Calculated properties

- ferroelectric o-phase (Pca21) HfO2 (001) layer between two grounded W (110) contacts, 8 cation planes thick, bcc W strained to fit the film, abrupt single-domain model, polarization counted from cubic fluorite, with 1/2 O added and 1/2 H added for each outermost cation at its top interface, polarized toward the top interface: r2SCAN+rVV10 (remark: not checked against measurements; includes any change in the interface's reconstruction) energy change from the stoichiometric interface (relative to O2 and H2 at 0 K, uncorrected) -4.62 eV per OH added